Simulation summary

| Compound | Symmetry | Case | measured | Method | Result |
|---|---|---|---|---|---|
| K2ZrWO6 | P4/mmm, #123 | at 12 GPa | - | DFT-r2SCAN | unit-cell edge length a 3.960 Å; unit cell dimension c 7.986 Å; mass per unit volume 5.957 g/cm³; nearest-neighbor distance averaged over all atoms 2.095 Å; minimum distance from K to its nearest neighbors 2.761 Å; distance from K to its farthest first-shell neighbor 2.864 Å |
| GaS | P-6m2, #187 | on the lattice of GaSe | unstrained GaS (P63/mmc): band gap 2.5 eV | HSE06@PBE | calculated band gap 1.58 eV |